Calculated properties

## Ar impurity at the (101̄2) symmetric tilt boundary with [12̄10] tilt axis in hexagonal close-packed Ru, Ru substitutional site, 2.9 Å off the boundary plane, 1 solute/0.69 nm²
r²SCAN results
remark: this method missed its lab check
segregation energy relative to a substitutional site in bulk Ru (negative = favorable segregation): -0.61 eV